According to harmonic phonons (r²SCAN+U, with PBEsol+U's Born charges), Mg<sub>3</sub>FeO<sub>4</sub> (magnesium iron oxide) [C2/m, monoclinic] (element: Mg) has a root-mean-square displacement of Mg along one axis at 0 K by r2SCAN+U of 0.0474 Å and a root-mean-square displacement of Mg along one axis at 298 K by r2SCAN+U of 0.065 Å.